DFT results

short-circuited Au/PbZr0.5Ti0.5O3/Au heterostructure (tetragonal P4mm film, all layers (001)-oriented), 17 cation planes thick, ending in PbO, ordered alloy, fcc Au strained to fit the film, abrupt single-domain model, at the interface that the polarization points away from | r2SCAN+rVV10 (remark: not checked against measurements) | surface density of contacts between the film's O and the electrode's Au 6.3 per nm² | length of the shortest contact between oxygen in the film and gold in the electrode 2.07 Å | mean interfacial bond length between film O and electrode Au 2.11 Å | surface density of contacts between the film's Pb and the electrode's Au 6.3 per nm² | length of the shortest contact between lead in the film and gold in the electrode 2.82 Å | mean interfacial bond length between film Pb and electrode Au 2.82 Å